Calculated properties

| Crystal | Space group | experiment | Functional | Remark | Formation energy per atom [eV/atom] |
|---|---|---|---|---|---|
| Hf3NiC | Cmcm | - | HSE06 | - | -0.64 |
| C₁₀Br₂₂ | P-1, no. 2 | - | optB88-vdW | doubtful: it includes the strain energy of another functional's geometry | 0.11 |
| TlPdF₃ | Pm-3m, no. 221 | - | PBEsol | - | -1.37 |
| Ga₄SnSb₂Te | Fmm2, no. 42 | - | MACE-MPA-0 (machine-learned potential) | - | -0.15 |
| gallium antimonate | Pnc2, no. 30 | - | MS2 | - | -1.67 |
| PtNiSi | P4/nmm, no. 129 | - | WC | doubtful: it includes the strain energy of another functional's geometry | -0.68 |
| LaAg₂Ga₂ | I4/mmm, no. 139 | - | PET-MAD-S 1.6 (machine-learned potential) | - | -0.50 |
| K₂SnH₅F | I4mm, no. 107 | - | SevenNet-0 (machine-learned potential) | - | -0.53 |
| FeRhNi₂ | P4/mmm, no. 123 | - | PBEsol | - | -0.04 |
| CoPtNi₆ | P-6m2, no. 187 | - | rMS-RPBEl | - | 0.00 |
| Mn₆BGe₂ | P-62m, no. 189 | - | TM | doubtful: it includes the strain energy of another functional's geometry | -0.20 |
| Sn₃Sc₂Se₆ | P-31m, no. 162 | - | HSE06 | doubtful: it includes the strain energy of another functional's geometry | -1.04 |
| Mg₂LuBiO₆ | R3, no. 146 | - | HSE06 | - | -2.35 |
| Sb₄Te₂S | R-3m, no. 166 | - | r2SCAN+D3(BJ) | - | -0.14 |
| 2H-TaTe2 | P63/mmc | - | RPA@r2SCAN | - | -0.42 |
| PtAuIn₃ | P2/m, no. 10 | - | BLYP | doubtful: it includes the strain energy of another functional's geometry | -0.22 |
| TaNi6Ga | P4/mmm | - | PBEsol | - | -0.40 |
| In₂SnP | P6₃/mmc, no. 194 | - | r2SCAN | - | -0.02 |
| CdGe₂Br₆ | C2/m, no. 12 | - | LDA | - | -0.95 |
| ordered Mg₀.₂Hg₀.₈Se₀.₄Te₀.₆ | R3m, no. 160 | - | r2SCAN | - | -0.37 |
| ordered Sc₂SiTe₀.₂₅Se₀.₇₅ | R-3m, no. 166 | - | r2SCAN+SOC | - | -1.26 |
| Sn2VMo2Se10 | P-3m1 | - | TM | doubtful: it includes the strain energy of another functional's geometry | -0.40 |
| Ga4Al4Se7S | P3m1 | - | rVV10 | - | -0.66 |
| Ca4WSnO8 | P4/mmm | - | r2SCAN | - | -2.63 |
| MgGa₂Te₄ | Aem2, no. 39 | - | AM05 | doubtful: it includes the strain energy of another functional's geometry | -0.44 |
| Cr₃Pt | Pm-3m, no. 221 | - | HSE06 | doubtful: it includes the strain energy of another functional's geometry | 0.92 |
| Ba3MgFe2O9 | P-3m1 | - | PBEsol | - | -2.10 |
| Ca2TiO4 | I4/mmm | - | RPA@r2SCAN | - | -3.29 |
| Si₅C | Fmmm, no. 69 | - | HSE06 | doubtful: it includes the strain energy of another functional's geometry | 0.51 |
| yttrium antimonide | P4/mmm, no. 123 | YSb (NaCl type, Fm-3m): formation enthalpy -53 kcal/mol | r2SCAN | - | -0.95 |
| Sc2SbTe | R-3m | - | LAK | doubtful: it includes the strain energy of another functional's geometry | -1.01 |
| In4GaP4Sb | Imm2 | - | r2SCAN+rVV10 | doubtful: it includes the strain energy of another functional's geometry | -0.29 |